First-principles data

At the r²SCAN ΔSCF level, the B-P pair (B_Si–P_Si) in 4H-CSi (P6_3mc) (4H polytype, charge 0, on the Si site with 4 C at 1.89 to 1.90 Å and the Si site with 4 C at 1.88 to 1.89 Å, atom: P with 4 C at 1.82 to 1.84 Å, part of the defect) (remark: such values missed their lab check, which had only other elements) shows a ΔEB(P 2p) relative to P_Si (q = +1) of -0.53 eV, an initial-state P 2p binding-energy shift with respect to the P_Si defect with charge +1 of -0.52 eV and a core-hole screening contribution to the P 2p binding-energy shift with respect to substitutional P_Si with charge +1 of -0.01 eV. According to r²SCAN ΔSCF, a P antisite on the In site (P_In) in zinc-blende InP (F-43m) (charge 0, atom: P with 3 In at 2.52 Å, 2.3 Å from the defect) (remark: such values missed their lab check, which had only other elements; one k-point can split like atoms by about 0.3 eV) has a P 2p core-level shift relative to the perfect crystal of -0.60 eV, an initial-state component of the phosphorus 2p XPS chemical shift, referenced to the defect-free host of -0.60 eV and a ΔEB(P 2p) due to final-state effects (vs. the pristine host) of 0.00 eV. According to r²SCAN ΔSCF, a vacancy of P in zinc-blende GaP (F-43m) (charge +1, atom: P with 4 Ga at 2.31 to 2.39 Å, 3.9 Å from the defect) (remark: such values missed their lab check, which had only other elements) has a P 2p core-level shift relative to the perfect crystal of 0.42 eV, an initial-state component of the phosphorus 2p XPS chemical shift, referenced to the defect-free host of 0.45 eV and a ΔEB(P 2p) due to final-state effects (vs. the pristine host) of -0.03 eV.